Computed values

| Crystal | Case | Functional | Remark | Optical (-1 → 0) transition level above the o-Hf<sub>0.5</sub>Zr<sub>0.5</sub>O<sub>2</sub> VBM [eV] | E(q = 0, geometry of q = -1) − E(q = 0, relaxed geometry) [eV] | ΔQ = (Σ m<sub>i</sub> ΔR_i²)^½ between charge states 0 and -1 [amu^½ Å] |
|---|---|---|---|---|---|---|
| O interstitial defect in the vicinity of the orthorhombic Hf<sub>0.5</sub>Zr<sub>0.5</sub>O<sub>2</sub>(100)/a-SiO<sub>2</sub> interface | 1.2 Å into the amorphous SiO2 from interface 1, bonded to 1 O + 1 Si at charge +2, bonded to 1 Hf + 1 Si at charge -2 | HSE06 hybrid DFT | one site in one model; a metastable level; this method missed its lab check; includes rebonding | 0.29 | 2.45 | 12.8 |